{"formula": "trigonal Li₂TeCl₆", "sg": "#163", "xc": "r2SCAN", "remark": "doubtful: it includes the strain energy of another functional's geometry", "energy per atom referenced to the P3̄1m-ordered phase with 67% unlike pairs [meV per atom]": -0.591}